DFT results

Crystal	Symmetry	System	Theory	Remark	Result
freestanding ZrO₂ membrane with (111) faces and 5 cation layers, derived from the monoclinic P21/c polymorph	-	HF adsorbed on both faces, 1 per 49 Å² on each	r²SCAN+rVV10	not checked against measurements; sensitive to the arrangement of H; the k-mesh can miss a band edge	electron affinity (from the bulk band edge, mean of both faces) 3.50 eV
F-terminated α-Al₂O₃(0001) (15.3 F/nm²)	-	ligand transfer F* + SiCl4 → Cl* + SiFCl3, which hands Cl to a top Al atom (originally bonded to 3 O and 3 F; already with 1 Cl in place of as many F), surface area of 1.37 nm² per cell	r²SCAN+rVV10	-	Bader charge of the reacting Al atom at the transition state 2.57 e; Bader charge of the reacting F atom at the transition state -0.91 e; Bader charge of the reacting Si atom at the transition state 3.03 e; Bader charge of the reacting Cl atom at the transition state -0.75 e
cleavage of hydrogen from surface-bound C₂H₅, with CH₃CH and H both staying adsorbed, on TaSi₂(10-12) terminated by silicon	-	-	r²SCAN+rVV10//rev-vdW-DF2	not checked against measurements	reaction energy (each species adsorbed separately) 0.25 eV
SiH₂CH₃(a) → SiHCH₃(a) + H(a) on the Ru(0001) facet	-	-	harmonic transition-state theory on optB88-vdW//rev-vdW-DF2	the same calculation in rev-vdW-DF2 missed its lab check on barriers; a bond is so stretched that an adsorbate may be little more than its pieces	log10 of the forward rate constant in s⁻¹ (200 °C) 11.5; log10 of the forward rate constant in s⁻¹ (300 °C) 11.7; log10 of the forward rate constant in s⁻¹ (400 °C) 11.9; log10 of the backward rate constant in s⁻¹ (300 °C, per site at unit coverages) 10.8
the gas-phase ligand exchange WBr5 + Si2H6 → WHBr4 + SiH3SiH2Br	-	-	ωB97M-V//ωB97X-D3(BJ)	not checked against measurements; strong spin-orbit coupling is left out	activation enthalpy at 298 K (from separated reactants, doublet path) 42.5 kJ/mol
Si(111) with one H on each top Si atom	-	etch step Cl(g) → Cl (on the site's own Si), with the surface's Si-Si (the named bond) parted (the first reaction of Cl• near the Si-Si back bond of (*Si)2SiCl2; once the site has reacted with 1 HCl), surface area of 1.15 nm² per cell	r²SCAN+rVV10	its electronic state is in doubt; the etchant has already bound at the start; the saddle may be that of another motion	Si-Cl distance at the transition state (a bond that the reaction forms) 2.63 Å; lower bound on the transition state's imaginary frequency 151 cm-1
reaction Al(dmap)(CH3)* → Al(CH3)* + dmap* on Cu(111)	-	dmap: 1-dimethylamino-2-propoxide	harmonic transition-state theory on r²SCAN+rVV10//rev-vdW-DF2	the same calculation in rev-vdW-DF2 missed its lab check on barriers; the saddle has no imaginary mode on a rigid slab; DFT didn't follow the whole path	log10 of the forward rate constant in s⁻¹ (200 °C) -2.2; log10 of the forward rate constant in s⁻¹ (300 °C) 0.3; log10 of the forward rate constant in s⁻¹ (400 °C) 2.2; log10 of the backward rate constant in s⁻¹ (300 °C, per site at unit coverages) 6.7
cleavage of the Si–Br bond in SiH₃-Br by aqueous HF	-	3 added explicit waters, c(etchant) = 1 mol/L, along the associative path	r²SCAN-D4/SMD//B3LYP-D4	this method missed its lab check	Gibbs energy of the reactant complex relative to the separated reactants (25 °C) 21.3 kJ/mol; Gibbs energy of the first transition state relative to the separated reactants (Si-F forms and 2 H transfers, 25 °C) 21.6 kJ/mol; Gibbs energy of the intermediate relative to the separated reactants (adduct, 25 °C) -5.5 kJ/mol; Gibbs energy of the product complex relative to the separated reactants (25 °C) -30.3 kJ/mol
Ta₃S₂	#39	r2SCAN cell and atomic positions, with b > a > c	HSE06	its Fermi surface is small, so slight doping could change this greatly; it may really have a gap in this method	ballistic conductance per area (across the (001) plane) 0.0168 ×10¹⁵ S/m²; ballistic conductance per area (across the (100) plane) 0.0146 ×10¹⁵ S/m²; ballistic conductance per area (across the (010) plane) 0.00556 ×10¹⁵ S/m²; ballistic conductance per area (across the (110) plane) 0.0135 ×10¹⁵ S/m²; ballistic conductance per area (across the (101) plane) 0.0163 ×10¹⁵ S/m²; ballistic conductance per area (across the (011) plane) 0.0161 ×10¹⁵ S/m²
gaseous ZrF4(OH2)⁺	-	doublet, in loosely held pieces, cation of: aquatetrafluorozirconium	ωB97X-D3(BJ)	DFT may falsely share the charge between the ion's pieces	Hirshfeld charge on the Zr atom 1.19 e; least positive Hirshfeld charge on one F atom -0.21 e; most positive Hirshfeld charge on one F atom -0.14 e; Hirshfeld spin population on the Zr atom 0.00; Hirshfeld spin population on each F atom 0.00
alpha-quartz silica	#154	nearest-neighbor As_Si–F_O pair, charge -1, spin 1/2, about C1 symmetry, nucleus: As with 3 O at 1.83 to 2.04 Å, part of the defect and with the most spin	PBEsol on HSE06 geometries	this charge is never the stable one	quadrupole coupling eQVzz/h of ⁷⁵As -246 MHz; net spin on the atom (in its Voronoi cell) 0.647 electrons
gaseous AlMeCl2(OH2)	-	-	PBE0-D3(BJ)	-	dipole moment 4.06 D; HOMO energy -8.22 eV; calculated HOMO-LUMO gap 7.13 eV; zero-point energy 169.5 kJ/mol; standard entropy at 298 K 384 J/(mol K); harmonic wavenumber of the strongest infrared band 552 cm-1
W(110) with 0.9 I per nm² on its terrace	-	etch step *WI3 + *I → WI4(g) (the W is an adatom, and takes I from the terrace), 1.13 nm² cell	rev-vdW-DF2//r²SCAN+rVV10	not checked against measurements; a lower path may exist; no saddle was found; the initial surface has a lower form; the open-shell product is less sure	activation barrier 7.47 eV
(In, Ta) co-doped anatase TiO₂ (2 In_Ti + 2 Ta_Ti in 8 f.u.)	-	most favorable arrangement found, no external stress	LDA	the same calculation in r2SCAN+rVV10 missed its lab check; these methods wrongly put other TiO2 phases below rutile	energy relative to the rutile phase 11.1 meV per formula unit
one Ti atom on free-standing monolayer graphene with a pore from four removed atoms (one C and its three nearest neighbours) edged by 6 atoms each bearing one H	-	adsorption configuration, supercell of 74 atoms excluding the adatom	r²SCAN+rVV10	-	work function (on the atom's side) 3.86 eV
monoanion [NbO(C₆H₄O₂)(OH)₂(H₂O)]⁻ in water solution	-	octahedral, singlet, ligand bound by 2 phenolic O; ligand, in any protonation state: catecholate	ωB97M-V/SMD//B3LYP-D4 with 12 explicit outer waters	-	total intrinsic atomic orbital charge on the outer waters -0.27 e
amorphous InGaZnO4 of low density (5.53 g/cm³)	-	Ga atom (bonded to 4 O; to 5 O without the defect; 2.50 Å from the defect) at an O vacancy (charge +2; the missing O was bonded to 2 In and 2 Ga; nearest metals In at 2.3 Å, Ga at 2.5 Å, In at 2.6 Å, Ga at 3.0 Å and Ga at 3.3 Å)	HSE06 on r²SCAN geometries	such values missed their lab check; a learned potential made the glass	quadrupole coupling C_Q of ⁷¹Ga -23.1 MHz
amorphous 5:1:6 indium-gallium-zinc oxide	-	H atom (neighbours In at 1.81 Å (which has 4 O), In at 2.08 Å (5 O), In at 2.21 Å (3 O); nearest O at 2.47 and 2.63 Å) at an O vacancy holding one H (charge -1; as H on metal; the missing O was bonded to 3 In; nearest metals In at 1.9 Å, In at 2.2 Å, In at 2.4 Å, In at 2.5 Å and Ga at 3.6 Å)	r2SCAN	such values missed their lab check, which had only other elements; a learned potential made the glass; it may ionize in a larger cell; metals trap two of the electrons, and in HSE06 such forms are almost never as stable as charge +1; includes a lasting rearrangement of the glass	quadrupole coupling C_Q of ²H 0.054 MHz; field-gradient asymmetry η 0.47
molybdenum (111) surface with adsorbed SiF	-	in-plane cell area 1.2 nm²	rev-vdW-DF2	-	mean formation energy per adsorbate (0.8 per nm², against HF(g), SiH4(g) and H2(g)) -2.88 eV; mean formation energy per adsorbate (2.5 per nm², against HF(g), SiH4(g) and H2(g)) -2.89 eV; mean formation energy per adsorbate (5.8 per nm², against HF(g), SiH4(g) and H2(g)) -2.90 eV; mean formation energy per adsorbate (8.3 per nm², against HF(g), SiH4(g) and H2(g)) -2.78 eV; mean formation energy per adsorbate (10.0 per nm², against HF(g), SiH4(g) and H2(g)) -2.61 eV; mean formation energy per adsorbate (11.6 per nm², against HF(g), SiH4(g) and H2(g)) -2.46 eV
amorphous In-Ga-Zn oxide (In:Ga:Zn = 4:2:3)	-	O atom (bonded to 1 In and 2 Ga; 3.86 Å from the defect) at interstitial H (charge +1; as a hydroxyl; nearest metals In at 2.6 Å, In at 2.7 Å, Zn at 2.9 Å, In at 3.2 Å and In at 3.3 Å)	LAK on r²SCAN geometries	such values missed their lab check; a learned potential made the glass	quadrupole coupling C_Q of ¹⁷O 3.37 MHz
one Al atom on suspended single-layer 1H-WS₂ with one O substituting for S on the upper side	-	at the saddle point for penetration through the sheet	r²SCAN+rVV10	-	height above the sheet's mid-plane -0.71 Å; Bader charge of Al 2.27 e; Hirshfeld moment of Al 0.04 μB; net spin moment 1 μB; shortest Al-O distance 1.90 Å; shortest Al-S distance 2.11 Å
O vacancy in an a-HfO₂ stack contacted on both sides by TiN(001) electrodes	-	N = 8.6×10¹³ cm⁻², 2.0 Å from the electrode's outermost plane at interface 1, site with 2 Hf and 1 Ti bonds	r2SCAN	one site in one model; not checked against measurements	formation energy at the electrode's Fermi level (against O2 molecules) 6.02 eV; scavenging energy to move this site's O into the electrode (negative if favourable) (between the electrode's inner atoms) 7.62 eV; scavenging energy to move this site's O into the electrode (negative if favourable) (in a vacancy of N that the electrode already has) 1.39 eV; energy to move this site's O to the nearer interface (negative if favourable) 1.85 eV
gas-phase reaction Be(OtBu)2 → Be(OtBu) + OtBu	-	-	CCSD(T)//PBE0-D3(BJ)	not checked against measurements	bond dissociation enthalpy at 298 K 525.6 kJ/mol
amorphous 1:3:2 indium-gallium-zinc oxide	-	O atom (bonded to 1 In and 2 Ga; 3.84 Å from the defect) at an O vacancy (charge 0; the missing O was bonded to 1 In, 1 Ga and 1 Zn; nearest metals Zn at 1.7 Å, In at 2.0 Å, Ga at 2.6 Å, Zn at 3.2 Å and Ga at 3.6 Å)	r2SCAN	such values missed their lab check; a learned potential made the glass	quadrupole coupling C_Q of ¹⁷O 2.13 MHz; field-gradient asymmetry η 0.43
dissociative electron ionisation of isolated Ta(SH) (products: Ta, SH⁺, 2 e⁻)	-	-	B2GP-PLYP-D3(BJ)//ωB97X-D3(BJ)	not checked against measurements; a ground state's spin is unsure; spin-contaminated; an atom's spin-orbit lowering may be too small	thermochemical threshold energy at 0 K 13.57 eV
clean RuAl(110) surface	-	O atom (bonded to C; one of 2 alike) of intact adsorbed W(CO)6, at a coverage of 1.00/nm²	PBEsol ΔSCF on r²SCAN+rVV10 geometries	its lab check passed, but had no case like this; at best metastable, as a reacted form is lower; a charge-transfer final state, so the main line may lie higher	core-level O 1s binding energy (from the Fermi level, calibrated to one measured line) 532.45 eV
Sn-doped m-Hf₀.₅Zr₀.₅O₂ (P21/c), 6.25 cat% Sn	-	Hf₁₅Zr₁₅Sn₂O₆₄ SQS supercell, one configuration, matched to the polar phase's (001) plane at +2% biaxial strain, own lowest-energy orientation	PBEsol	not checked against measurements	shortest edge of the pseudocubic cell 5.129 Å; middle edge of the pseudocubic cell 5.133 Å; longest edge of the pseudocubic cell 5.353 Å
formation of H* and I* from HI* on the Si-terminated IrSi(011) slab (bulk lattice parameters b < a < c)	-	-	harmonic transition-state theory on RPBE//rev-vdW-DF2	the saddle is mainly another motion than the bond's breaking	log10 of the backward rate constant in s⁻¹ (300 °C, per site at unit coverages) 0.4; log10 of the reaction probability per collision from the gas (300 °C) -3.7
a-TiO₂ slab with 4.1 surface OH per nm²	-	MoO2Cl2 adsorbed on a full inhibitor layer of bis(dimethylamino)dimethylsilane (bound by SiMe2(NMe2)2 + H* → SiC4H12N* + C2H7N; 2.0 per nm²), A = 1.46 nm² per cell	transition-state theory on r²SCAN+rVV10	not checked against measurements; one patch of a glass that a learned potential made; with estimated vibrations	Arrhenius activation energy of molecular desorption (400 °C) 1.19 eV; log10 of the prefactor of molecular desorption in s⁻¹ (400 °C) 17.2; log10 of the rate constant of molecular desorption in s⁻¹ (250 °C) 5.6; log10 of the rate constant of molecular desorption in s⁻¹ (400 °C) 8.2; log10 of the rate constant of molecular desorption in s⁻¹ (550 °C) 9.8
GaAs (F-43m) with Be on 1.56% of the Ga sites (3.4×10²⁰ cm⁻³)	-	periodic array of neutral dopants, at the undoped r2SCAN lattice, no spin-orbit coupling	TASK on r²SCAN geometries	not checked against measurements	Fermi level below the valence band edge (undoped host with as many holes in jellium) 0.151 eV
gas-phase addition of BH₃ to WOCl₄ to form WH(BH₂O)Cl₄	-	-	ωB97X-D3(BJ)	-	Hirshfeld charge on the W in the first reactant 0.69 e; B-H distance (reacting bond in the second reactant) 1.20 Å; B-H Mayer bond order (reacting bond in the second reactant) 0.98; Hirshfeld charge on the B in the second reactant 0.18 e
polar Pca2₁ phase of HfO₂ with 3.12 cat.% Be and compensating vacancies on 1.56% of O sites	-	stress-free, Hf₃₁BeO₆₃ SQS supercell, one configuration	HSE06	not checked against measurements	mean optical permittivity 4.34